Simulation summary

| formula | case | method | Wiberg bond order from Pd to the ligand's carboxyl O | Wiberg bond order from Pd to water |
|---|---|---|---|---|
| [Pd(C₂O₄)(H₂O)₂] in water | square planar, singlet, ligand bound by 2 carboxyl O; ligand, in any protonation state: oxalate | ωB97M-V/SMD//B3LYP-D4 with no outer waters | 0.42 | 0.26 |